Simulation summary

Task: estimate the r²SCAN with a full core hole result for an O atom (neighbours Ga at 1.87 Å (which has 4 O), In at 2.00 Å (4 O), In at 2.25 Å (5 O); 2.16 Å from the defect) at an O vacancy (charge +2; the missing O was bonded to 3 In and 1 Ga; nearest metals In at 2.3 Å, Ga at 2.4 Å, In at 2.6 Å, In at 2.8 Å and In at 3.8 Å) in amorphous In-Ga-O with In:Ga = 1:1 (remark: such values missed their lab check; a learned potential made the glass).
Answer: change in oxygen K-edge X-ray absorption onset energy from that of the same atom without the defect -0.76 eV and O K-edge NEXAFS centroid shift referenced to the same atom without the defect -0.29 eV

Task: estimate the rev-vdW-DF2 result for S* on Si-terminated TaSi2(10-12) (1.0 S atoms per nm², energetically preferred site).
Answer: S local vibrational mode (LVM) frequency, lowest of three, host frozen 209 cm⁻¹, middle of the three vibrational frequencies of S (host atoms fixed) 262 cm⁻¹ and ν_max(S) (highest of 3 modes, fixed host) 297 cm⁻¹